First-principles data

Within r2SCAN molecular dynamics, one impact of a neutral 25 eV Ar atom on F-exchanged α-quartz SiO2(0001) (9.7 geminal silanols per nm², 6.3 OH→F exchanges per nm²) (at normal incidence, lateral offsets 0.42 Å from F at the top and 1.70 Å from H 0.1 Å down from the top, surface at 0 K) (remark: the total energy wasn't well conserved; one trajectory, not a mean) is found to have a maximum Si recoil energy in the slab of 4.43 eV, a maximum O recoil energy in the slab of 4.27 eV, a maximum H recoil energy in the slab of 0.27 eV and a maximum F recoil energy in the slab of 9.96 eV.